Task: estimate the PBEsol result for the O adatom on the (110) surface of NiAl (Pm-3m, cubic) (unreconstructed, with the step along [1-11], on the vicinal (5 4 -1) surface with terraces 10.5 Å wide, one O per 9.9 Å of step, with O at the step, bonded to 1 Al of the terrace, 1 Ni of the terrace and 1 Ni of the step's foot) (remark: not checked against measurements; on a coarse k-mesh; may be a saddle).
Answer: relative energy ΔE with respect to the preferred site at the step 1.13 eV